Compound, Functional, Remark, Exchange-reaction energy with a surface atom [eV]
a single Cr adatom on Rh(110), GGA-PBEsol, -, -0.243
single Co adatom on Co(0001) with a 3:1 Co:Sb mixed surface layer, RPBE, "the adatom is metastable, as it's lower once it enters or rearranges the surface; the added element's arrangement is assumed", -1.425
isolated In adatom on Al(100), r2SCAN+rVV10, -, 0.526
a single Si adatom on W(100), r2SCAN+rVV10, the slab's magnetism may be an artefact, 1.799